Computed values

Calculations on MnFeCo [No. 67] ((2+2) SL) with SCAN yield a density of states within about 0.4 eV of the Fermi level of 0.669 states/eV per atom, a spin polarisation near the Fermi level of -4.79 % and a largest spin moment on one atom of 2.886 μB.